- amorphous indium gallium zinc oxide with an atomic ratio of In:Ga:Zn = 1:4:1, O atom (bonded to 1 In, 1 Ga and 2 Zn; 2.94 Å from the defect) at an O vacancy holding one H (charge +1; as H on metal; the missing O was bonded to 1 In, 1 Ga and 1 Zn; nearest metals Ga at 1.9 Å, In at 2.1 Å, Zn at 2.2 Å, Ga at 3.5 Å and Zn at 3.6 Å): r2SCAN (remark: not checked against measurements; a learned potential made the glass; without the cell's charged background, about 0.2 eV higher per unit of positive charge; with the core hole its sign may differ) O 1s binding energy shift in the initial-state approximation, relative to the O mean in the pristine film 0.13 eV, initial-state O 1s core-level binding energy shift relative to the same atom in the defect-free structure 0.13 eV
- In-Zn-O in the amorphous phase (In:Zn at. ratio 1:3), O atom (bonded to 3 Zn; to 4 Zn without the defect; 1.91 Å from the defect) at interstitial H (charge +1; as a hydroxyl; nearest metals Zn at 2.4 Å, Zn at 2.4 Å, Zn at 2.6 Å, In at 2.6 Å and In at 2.9 Å): r2SCAN (remark: not checked against measurements; a learned potential made the glass; without the cell's charged background, about 0.2 eV higher per unit of positive charge; with the core hole its sign may differ) O 1s binding energy shift in the initial-state approximation, relative to the O mean in the pristine film -0.11 eV, initial-state O 1s core-level binding energy shift relative to the same atom in the defect-free structure 0.09 eV
- In-Ga-O in the amorphous phase (In:Ga at. ratio 1:1), O atom (bonded to 3 In; 2.88 Å from the defect) at an O vacancy holding one H (charge -1; as H on metal; the missing O was bonded to 2 In and 2 Ga; nearest metals Ga at 2.3 Å, In at 2.3 Å, Ga at 2.5 Å, In at 2.7 Å and Ga at 2.8 Å): r2SCAN (remark: not checked against measurements; a learned potential made the glass; it may ionize in a larger cell; metals trap two of the electrons, and in HSE06 such forms are almost never as stable as charge +1; without the cell's charged background, about 0.2 eV higher per unit of positive charge; with the core hole its sign may differ) O 1s binding energy shift in the initial-state approximation, relative to the O mean in the pristine film -0.51 eV, initial-state O 1s core-level binding energy shift relative to the same atom in the defect-free structure -0.15 eV
- InGaZnO₄ in the amorphous state, O atom (bonded to 2 In and 2 Zn; 3.71 Å from the defect) at an O vacancy with one H 2.7 Å away (charge -1; as H on metal; the missing O was bonded to 1 In and 2 Zn; the metals nearest to the vacant site are Zn at 1.2 Å, Zn at 1.8 Å, In at 2.3 Å, Ga at 2.9 Å and Ga at 2.9 Å): r2SCAN (remark: not checked against measurements; a learned potential made the glass; metals trap two of the electrons, and in HSE06 such forms are almost never as stable as charge +1; without the cell's charged background, about 0.2 eV higher per unit of positive charge; with the core hole its sign may differ) O 1s binding energy shift in the initial-state approximation, relative to the O mean in the pristine film -0.25 eV, initial-state O 1s core-level binding energy shift relative to the same atom in the defect-free structure -0.01 eV
- In-Ga-O in the amorphous phase (In:Ga at. ratio 1:5), O atom (bonded to 3 Ga; to 2 Ga without the defect; 2.45 Å from the defect) at interstitial H (charge -1; as H on metal; nearest metals Ga at 1.6 Å, Ga at 2.3 Å, Ga at 2.4 Å, Ga at 2.9 Å and In at 3.2 Å): r2SCAN (remark: not checked against measurements; a learned potential made the glass; usually not the lowest form at this charge; without the cell's charged background, about 0.2 eV higher per unit of positive charge; with the core hole its sign may differ) O 1s binding energy shift in the initial-state approximation, relative to the O mean in the pristine film -0.58 eV, initial-state O 1s core-level binding energy shift relative to the same atom in the defect-free structure 0.21 eV
- amorphous indium gallium zinc oxide with an atomic ratio of In:Ga:Zn = 2:1:3, O atom (bonded to 1 Ga and 3 Zn; 2.92 Å from the defect) at interstitial H (charge +1; as a hydroxyl; nearest metals Ga at 2.5 Å, In at 2.5 Å, Ga at 2.8 Å, Zn at 2.9 Å and In at 2.9 Å): r2SCAN (remark: not checked against measurements; a learned potential made the glass; without the cell's charged background, about 0.2 eV higher per unit of positive charge; with the core hole its sign may differ) O 1s binding energy shift in the initial-state approximation, relative to the O mean in the pristine film 0.74 eV, initial-state O 1s core-level binding energy shift relative to the same atom in the defect-free structure 0.03 eV
- amorphous indium gallium zinc oxide with an atomic ratio of In:Ga:Zn = 2:3:1, O atom (bonded to 1 In and 2 Ga; 3.70 Å from the defect) at interstitial H (charge +1; as a hydroxyl; nearest metals Ga at 2.4 Å, Ga at 2.6 Å, In at 2.7 Å, Ga at 2.8 Å and Ga at 3.0 Å): r2SCAN (remark: not checked against measurements; a learned potential made the glass; without the cell's charged background, about 0.2 eV higher per unit of positive charge; with the core hole its sign may differ) O 1s binding energy shift in the initial-state approximation, relative to the O mean in the pristine film -0.36 eV, initial-state O 1s core-level binding energy shift relative to the same atom in the defect-free structure 0.02 eV
- Ga-Zn-O in the amorphous phase (Ga:Zn at. ratio 1:5), O atom (bonded to 4 Zn; 2.90 Å from the defect) at interstitial H (charge -1; as a hydroxyl; nearest metals Zn at 2.2 Å, Zn at 2.3 Å, Zn at 2.3 Å, Zn at 2.4 Å and Zn at 2.5 Å): r2SCAN (remark: not checked against measurements; a learned potential made the glass; it may ionize in a larger cell; metals trap two of the electrons, and in HSE06 such forms are almost never as stable as charge +1; without the cell's charged background, about 0.2 eV higher per unit of positive charge; with the core hole its sign may differ) O 1s binding energy shift in the initial-state approximation, relative to the O mean in the pristine film -0.54 eV, initial-state O 1s core-level binding energy shift relative to the same atom in the defect-free structure -0.30 eV
- amorphous In-Ga-Zn oxide (In:Ga:Zn = 3:1:1), O atom (bonded to 2 In and 2 Zn; 3.60 Å from the defect) at interstitial H (charge -1; as a hydroxyl; nearest metals Zn at 2.4 Å, In at 2.6 Å, Ga at 2.6 Å, In at 2.7 Å and In at 2.9 Å): r2SCAN (remark: not checked against measurements; a learned potential made the glass; metals trap two of the electrons, and in HSE06 such forms are almost never as stable as charge +1; includes a lasting rearrangement of the glass; without the cell's charged background, about 0.2 eV higher per unit of positive charge; with the core hole its sign may differ) O 1s binding energy shift in the initial-state approximation, relative to the O mean in the pristine film -0.05 eV, initial-state O 1s core-level binding energy shift relative to the same atom in the defect-free structure 0.34 eV
- In-Ga-O in the amorphous phase (In:Ga at. ratio 2:1), O atom (bonded to 3 In and 1 Ga; 3.48 Å from the defect) at interstitial H (charge -1; as a hydroxyl; nearest metals Ga at 2.3 Å, Ga at 2.4 Å, In at 2.6 Å, In at 2.8 Å and Ga at 3.0 Å): r2SCAN (remark: not checked against measurements; a learned potential made the glass; it may ionize in a larger cell; metals trap two of the electrons, and in HSE06 such forms are almost never as stable as charge +1; includes a lasting rearrangement of the glass; without the cell's charged background, about 0.2 eV higher per unit of positive charge; with the core hole its sign may differ) O 1s binding energy shift in the initial-state approximation, relative to the O mean in the pristine film -0.24 eV, initial-state O 1s core-level binding energy shift relative to the same atom in the defect-free structure 0.08 eV
- amorphous indium gallium zinc oxide with an atomic ratio of In:Ga:Zn = 3:2:1, O atom (bonded to 1 In and 2 Ga; to 2 In and 2 Ga without the defect; 2.53 Å from the defect) at interstitial H (charge -1; as H on metal; nearest metals In at 1.8 Å, In at 1.9 Å, Ga at 2.9 Å, Ga at 3.0 Å and Ga at 3.1 Å): r2SCAN (remark: not checked against measurements; a learned potential made the glass; usually not the lowest form at this charge; includes a lasting rearrangement of the glass; without the cell's charged background, about 0.2 eV higher per unit of positive charge; with the core hole its sign may differ) O 1s binding energy shift in the initial-state approximation, relative to the O mean in the pristine film -0.12 eV, initial-state O 1s core-level binding energy shift relative to the same atom in the defect-free structure -0.37 eV
- amorphous Ga-Zn oxide (Ga:Zn = 5:1), O atom (bonded to 3 Ga; 2.67 Å from the defect) (the higher in shift of 2 such) at an O vacancy holding two H (charge +2; as one H on metal and a hydroxyl; the missing O was bonded to 3 Ga; nearest metals Ga at 1.8 Å, Ga at 1.8 Å, Ga at 2.5 Å, Ga at 3.3 Å and Ga at 3.4 Å): r2SCAN (remark: not checked against measurements; a learned potential made the glass; without the cell's charged background, about 0.2 eV higher per unit of positive charge; with the core hole its sign may differ) O 1s binding energy shift in the initial-state approximation, relative to the O mean in the pristine film 0.47 eV, initial-state O 1s core-level binding energy shift relative to the same atom in the defect-free structure 0.46 eV